Calculated properties

compound, space group, system, measured, functional, remark, result
monoclinic Bi4Ti, "C2/c, no. 15", "Hf dopant on a Ti site, 1 in 6", -, r²SCAN, -, lattice constant a 10.36 Å; b-axis lattice constant 10.32 Å; c-axis length 5.705 Å; mean distance between the dopant and its 10 nearest neighbours 3.024 Å; change in average atomic volume 0.702 %
HP2-silicon disulfide, -, "Ir dopant on a Si site (site 1 of 3), 1 in 12", -, HSE06, -, lattice constant a 7.490 Å; b-axis lattice constant 7.676 Å; c-axis length 15.17 Å; mean distance between the dopant and its 4 nearest neighbours 2.235 Å; change in average atomic volume 1.983 %
monoclinic arsenic tritelluride, -, "Sc dopant on a Te site (site 1 of 3), 1 in 18", -, r2SCAN+rVV10, -, lattice constant a 13.78 Å; b-axis lattice constant 4.050 Å; c-axis length 10.29 Å; mean distance between the dopant and its 3 nearest neighbours 2.922 Å; change in average atomic volume -3.067 %
cubic Co21Mn2B6, "Fm-3m, no. 225", -, -, r²SCAN, -, lattice constant a 10.41 Å
monoclinic Bi2In3Sr2, "C2/m, no. 12", -, -, GGA-PBEsol, -, lattice constant a 11.60 Å; b-axis lattice constant 5.224 Å; c-axis length 7.434 Å; theoretical density 7.151 g/cc; mean nearest-neighbour (NN) spacing 3.129 Å; cell angle beta (conventional cell) 104.8 degrees
CaAu2Al, Pnma, "Zn substituting for Al, 1 in 8", -, r²SCAN, -, lattice constant a 7.554 Å; b-axis lattice constant 7.119 Å; c-axis length 6.059 Å; mean distance between the dopant and its 6 nearest neighbours 2.673 Å; change in average atomic volume -0.272 %
monoclinic Ti3CN2, "P21/m, no. 11", "Cl dopant on a C site, 1 in 4", -, r²SCAN, -, lattice constant a 4.336 Å; b-axis lattice constant 4.330 Å; c-axis length 6.836 Å; mean distance between the dopant and its 6 nearest neighbours 2.380 Å; change in average atomic volume 4.718 %
rhombohedral PbSnO3 (lead metastannate), "R3c, no. 161", -, PbSnO3 (phase not stated): density 8.1 g/cm³, HSE06, -, lattice constant a 5.774 Å; c-axis length 14.17 Å; theoretical density 9.104 g/cc; mean nearest-neighbour (NN) spacing 2.135 Å; mean nearest-neighbour (NN) distance of tin for a coordination number of 6 2.067 Å
trigonal NiPd4Co5, "P3m1, no. 156", -, -, r²SCAN, -, lattice constant a 2.639 Å; c-axis length 20.98 Å
InRhF6, R-3, "Mn substituting for Rh, 1 in 4", -, r²SCAN, -, lattice constant a 5.052 Å; c-axis length 14.18 Å; mean distance between the dopant and its 6 nearest neighbours 1.934 Å; change in average atomic volume 0.281 %
cubic RhFe4Nb, "F-43m, no. 216", "Mo dopant on a Nb site, 1 in 4", -, GGA-PBEsol, doubtful, lattice constant a 6.600 Å; mean distance between the dopant and its 16 nearest neighbours 2.749 Å; change in average atomic volume -1.051 %
rhombohedral Al2Cu4AgNi, "R3m, no. 160", -, -, r²SCAN, -, lattice constant a 4.143 Å; c-axis length 20.40 Å
cubic titanium disulfide, -, "Se dopant on a S site, 12.5% Se", -, r²SCAN, -, lattice constant a 9.877 Å; mean distance between the dopant and its 3 nearest neighbours 2.564 Å; change in average atomic volume 1.967 %
cubic CrFrN2, "Fd-3m, no. 227", "Ta dopant on a Cr site, 1 in 8", -, r²SCAN, -, lattice constant a 8.304 Å; mean distance between the dopant and its 4 nearest neighbours 1.930 Å; change in average atomic volume 3.121 %
NbAlC, P4/nmm, -, -, r²SCAN, -, lattice constant a 3.170 Å; c-axis length 7.801 Å
monoclinic Ga6PAs5, "Pm, no. 6", "Sn dopant on an As site (site 3 of 5), 1 in 10", -, r²SCAN, -, lattice constant a 6.927 Å; b-axis lattice constant 3.991 Å; c-axis length 9.893 Å; mean distance between the dopant and its 4 nearest neighbours 2.572 Å; change in average atomic volume 2.136 %
tetragonal Zn4Ag3Pt, "P4/mmm, no. 123", -, -, r²SCAN, -, lattice constant a 2.925 Å; c-axis length 14.20 Å; theoretical density 10.67 g/cc; mean nearest-neighbour (NN) spacing 2.706 Å; minimum atomic pair distance r_min 2.645 Å
orthorhombic NbNa3S2Se2, "Fmm2, no. 42", -, -, GGA-PBEsol, -, lattice constant a 9.444 Å; b-axis lattice constant 10.90 Å; c-axis length 7.383 Å
tetragonal CdFe2Mn, "P4/mmm, no. 123", "Mo dopant on a Mn site, 1 in 8", -, r²SCAN, -, lattice constant a 3.857 Å; c-axis length 3.975 Å; mean distance between the dopant and its 12 nearest neighbours 2.759 Å; change in average atomic volume 0.654 %
BaAg2Sn2, I4/mmm, "Ca substituting for Ba, 1 in 5", -, r²SCAN, -, lattice constant a 4.796 Å; c-axis length 11.56 Å; mean distance between the dopant and its 16 nearest neighbours 3.699 Å; change in average atomic volume -1.731 %
Fe2Co3Ni3, P-4m2, "Mn substituting for Fe (next to 8 Co and 4 Ni), 1 in 8", -, GGA-PBEsol, -, lattice constant a 3.507 Å; c-axis length 6.896 Å; mean distance between the dopant and its 12 nearest neighbours 2.476 Å; change in average atomic volume 0.182 %
monoclinic GaAg2MgF7, "Pm, no. 6", -, -, r²SCAN, -, lattice constant a 7.673 Å; b-axis lattice constant 7.253 Å; c-axis length 10.19 Å
rhombohedral Zr2Al4C5, "R-3m, no. 166", "B dopant on a C site (next to 5 Al), 1 in 15", -, r²SCAN, -, lattice constant a 3.350 Å; c-axis length 41.38 Å; mean distance between the dopant and its 5 nearest neighbours 2.082 Å; change in average atomic volume 1.378 %
Cd3S2Se, P63mc, -, -, HSE06, -, lattice constant a 4.229 Å; c-axis length 20.67 Å; theoretical density 4.983 g/cc; mean nearest-neighbour (NN) spacing 2.569 Å; minimum atomic pair distance r_min 2.553 Å